{"compound": "tungsten-doped SnO2 (space group P42/mnm) with 6.25% of the tin substituted (1.7×10²¹ dopant atoms/cm³)", "system": "periodic array of neutral dopants, at the undoped r2SCAN lattice, no spin-orbit coupling", "method": "HSE06 on r2SCAN geometries", "remark": "not checked against measurements; dopant states pin the Fermi level, so the carrier count is an estimate", "mean energy of the second-lowest minority-spin W d level in the conduction band (above the valence band edge) [eV]": 6.41, "bottom of the second-lowest minority-spin W d level in the conduction band (above the valence band edge) [eV]": 6.00, "top of the second-lowest minority-spin W d level in the conduction band (above the valence band edge) [eV]": 6.90, "filling of the second-lowest minority-spin W d level in the conduction band [%]": 0.0, "share on W of the second-lowest minority-spin W d level in the conduction band [%]": 53}